Compound  Case  Method  Height between the outermost atoms [Å]  Mean outward shift of the defect site's first shell of neighbours [Å]  Largest shift of a host atom [Å]
CoFCl  neutral Cl vacancy in a sheet, 36-atom cell  PBEsol  3.270  0.223  0.302
ZrBrCl  neutral Cl vacancy in a sheet, 36-atom cell  PBEsol  3.766  0.031  0.047